Compound & Space group & Method & Undoped electrical conductivity over relaxation time at 600 K [×10¹⁸ per Ω m s] & Undoped electrical conductivity over relaxation time at 900 K [×10¹⁸ per Ω m s] \\
\hline
Ca3In2As4 & Pnnm & HSE06 with spin–orbit coupling & 0.00063 & 0.017 \\